Computed values

Q: What does PBEsol give for monoclinic FN₅Y₆ (No. 12)?
A: The B0 is 152 GPa.

Task: estimate the PBEsol result for monoclinic Cd₂MgS₅Zn₂ (No. 8).
Answer: B0 66 GPa

Q: What does PBEsol give for cubic GaInSeTi₆ (No. 216)?
A: The B0 is 111 GPa.

Q: What does PBEsol give for Nb3W2Mo2 (R-3m)?
A: The B0 is 252 GPa.

Task: estimate the PBEsol result for tetragonal Al₅Fe₃ (No. 123).
Answer: B0 162 GPa

Q: What does HSE06 give for Hf4Ni3P8 (P-4m2)?
A: The B0 is 167 GPa.

Task: estimate the PET-OMat-S (machine-learned potential) result for Ba2AgZn3Sb4 (P-4m2).
Answer: B0 46 GPa

Task: estimate the HSE06 result for monoclinic GeSi₃Ti₄ (No. 10).
Answer: B0 140 GPa

Task: estimate the PET-OMat-S (machine-learned potential) result for rhombohedral SSc₂Se (No. 160).
Answer: B0 88 GPa

Q: What does PBEsol give for orthorhombic HNaSb₂Sr₃ (No. 71)?
A: The B0 is 35 GPa.

Task: estimate the PBEsol result for tetragonal FrLiSe₂Zn (No. 119).
Answer: B0 29 GPa

Q: What does vdW-DF-cx give for cubic CsN₂V (No. 227)?
A: The B0 is 112 GPa.